Simulation summary

[harmonic transition-state theory on rev-vdW-DF2] HCHO* dissociation to CH2* + O* on PF3/Ir(111) with 2.9 PF3 species/nm², simulation cell of 1.03 nm² in the surface plane (remark: this method missed its lab check on clean surfaces' barriers; any barrier to entering the layer is left out): log10 of the reaction probability per collision from the gas (300 °C, if the layer doesn't block it) = -4.1
[RPBE] a 2-atom Mn cluster on bare WC(0001), ending in W, lowest form found, unreacted with the surface (remark: the same calculation in r2SCAN+rVV10 missed its lab check): binding energy per atom against isolated adatoms (positive if bound) = 0.09 eV, energy to detach one atom as an isolated adatom = 0.18 eV, binding energy per atom against free atoms (positive if bound) = 2.65 eV